{"compound": "dissociation of adsorbed AlBr3 into adsorbed AlBr2 and Br on Mo(110)", "method": "RPBE//rev-vdW-DF2", "remark": "the barrier may be too low, as DFT didn't follow the whole path; no saddle, as the path falls straight to the products; a reactant or product has no intact minimum", "highest energy on the proposed pathway, relative to the vapor-phase reactant [eV]": -1.57}
{"compound": "the reaction AlH3(N(CH3)3)* → AlH3* + N(CH3)3* on Ru(0001) precovered with 13.8 Al per nm²", "system": "1.02 nm² cell", "method": "optB88-vdW//rev-vdW-DF2", "remark": "the same calculation in rev-vdW-DF2 missed its lab check on clean surfaces' barriers; the surface itself rearranges; no saddle, as the path falls straight to the products", "highest energy on the proposed pathway, relative to the vapor-phase reactant [eV]": -0.76}